Simulation summary

When Ti2ZrZn3 (space group P4/mmm, tetragonal) (keeping the Ti2NbZn3 lattice) is calculated with rev-vdW-DF2, the average DOS within approximately ±0.2 eV of the Fermi level is 0.930 states/eV per atom. When TiCo2Pt (space group P4/mmm, tetragonal) (under biaxial strain of -2.25% in the (001) plane) is calculated with DFT (PBEsol) (remark: doubtful: the cells may be in different spin or electronic states, so their differences needn't come from the stated change), the average DOS within approximately ±0.2 eV of the Fermi level is 0.851 states/eV per atom, the avg. Fermi velocity vF is 3.009 10⁵ m/s, the largest local spin magnetic moment μ_spin is 0.000 μ_B, the E_strained − E_unstrained is 9.017 meV/atom and the half-trace of the in-plane stress tensor (compression negative) is -9.597 GPa.